Computed values

Task: estimate the DFT-PBE result for Li2O3 (space group C2/m, No. 12).
Answer: mean distance from the O site to its first shell of neighbours 1.861 Å

Task: estimate the DFT-PBEsol result for SrC2N2O2 (space group C2/c, No. 15).
Answer: mean distance from the O site to its first shell of neighbours 1.223 Å